Calculated properties

compound & symmetry & system & method & result \\
\hline
ScMn$_2$Ge$_4$ & I4/mmm, No. 139 & - & r²SCAN+rVV10 & magnetic moment 1.0 Bohr magnetons per atom \\
Hf$_3$TaP$_4$ & P3m1, No. 156 & - & PET-OMAD-S (machine-learned potential) & lowest Γ-point phonon frequency excluding acoustic modes (imaginary reported as negative) 82.85 1/cm \\
Lu$_3$ScGe$_4$ & Cm, No. 8 & +2% biaxial strain in the (010) plane, other dimensions held & DFT-PBEsol & calculated energy band gap 0.0 eV \\
HgInGa$_4$S$_8$ & P$\bar{4}$2m, No. 111 & - & DFT-PBEsol & V/N 23 A^3/atom \\
ScGa$_3$Al$_3$N$_7$ & Cm, No. 8 & -1.5% uniaxial strain along [010] & DFT-HSE06 & calculated energy band gap 4.0 eV \\
TiIrCoCu & F-43m & - & MACE-MPA-0 (machine-learned potential) & V/N 13 A^3/atom \\
Co$_2$NiPd & P4/nmm, No. 129 & on the lattice of Co2PtPd & DFT-r2SCAN & magnetic moment 1.2 Bohr magnetons per atom \\
Fe$_3$Ir$_2$PdNi$_6$ & Pmm2, No. 25 & - & PBEsol+DMFT & calculated energy band gap 0.0 eV \\